Crystal, Space group, Case, Theory, Remark, Result
C14 Al2Hf, -, +1.6% biaxial (0001) strain at constant perpendicular cell length, PBEsol, -, mean nearest-neighbour (NN) spacing 2.763 Å; minimum distance from Al to its nearest neighbors 2.575 Å; largest Al–ligand distance in the first coordination shell 2.718 Å
rhombohedral CoCO3, R-3c, uniaxially strained by -1.5% along [0001], r2SCAN, -, maximum site-projected spin moment 2.583 μB; ΔE vs. the undeformed cell 0.823 meV per atom; uniaxial stress (tension positive) -1.919 GPa
orthorhombic Pd2PbO3, Cmmm, -, r2SCAN, -, cell parameter a 4.058 Å; lattice parameter b 12.40 Å; lattice parameter c 3.523 Å; density 8.768 g/cm3; mean nearest-neighbour (NN) spacing 2.136 Å
W2Mo2S7Te, P3m1, +0.75% biaxial strain in the (0001) plane, PBE+D3(BJ), doubtful: the gap is so narrow that the bands may be inverted, CBM effective mass 0.52 m_0
trigonal Hf3SnPb2O9, P-3m1, -, r2SCAN, doubtful, V/N 14.1 Å3/atom
monoclinic Ge4SSeTe2, Pm, -, PBEsol, -, calculated bandgap 0.40 eV
rhombohedral ScSb3Se2Te4, R3m, -, LDA, doubtful: the gap is so narrow that the bands may be inverted, orientationally averaged effective hole mass (harmonic average) 0.170 m_0
SnHfSi2O8, Pmmm, -, MACE-MPA-0 (machine-learned potential), without LO-TO splitting, highest-frequency Γ mode without LO–TO splitting 899 1/cm